Calculated properties

crystal  functional  remark  valence band discontinuity ΔEv (positive if higher in the film) [eV]  conduction band discontinuity ΔEc (positive if higher in the film) [eV]
Cmcm CaSO4(100) on R-3m KPrO2(0001)  r2SCAN+rVV10 with HSE06 band edges  4f levels left out  -5.98  -2.78